According to PET-OMat-S (machine-learned potential), W2PdPtNi2 (P4mm, No. 99) has a formation energy of -0.02 eV per atom.